| formula | symmetry | method | volume per atom [Å3/atom] |
|---|---|---|---|
| SrSn5Te6 | C2/m, monoclinic | HSE06 | 33.2 |
| Ta4HfSSe9 | R3m, rhombohedral | r2SCAN+rVV10 | 22.5 |